Calculated properties

According to DFT (r2SCAN), Sc₃CuO (No. 127) has a reflectance at 589 nm of 48.15 %, an index of refraction at 589 nm of 2.494, a 589 nm extinction coefficient of 2.652, an index of refraction at 193 nm of 1.124 and a 193 nm extinction coefficient of 1.704. At the DFT (PBEsol) level, Ni₂CoCuIn₂ (No. 156) (biaxially strained by +3% in the (0001) plane) shows a strain perpendicular to the (0001) plane of -1.554 %. At the DFT (LDA) level, Ir₂NiSn (No. 123) (cell parameters taken from Co₂NiSn) shows a net magnetic moment μ of 0.00 μB/atom. At the vdW-DF-cx level, Ta2Co3NiSi4 (P-4m2) shows a net magnetic moment μ of 0.05 μB/atom.